DFT results

According to LDA, Au3In in Pmmn has a DOS within ~0.2 eV of E_F of 0.314 states/eV per atom.

According to LDA, cubic YLiRb2Br6 in Fm-3m (lattice fixed to that of Rb2LiYCl6) has a calculated smallest valence-to-conduction band gap at the same k-point of 3.620 eV.

According to PBEsol, monoclinic SnPbZnMgSe4 in P2/m has a ΔE_f of -0.62 eV/atom.

At the PBEsol+U level, tetragonal GaMg2CuS4 in I-4 shows an electron effective mass m* of 0.23 m₀.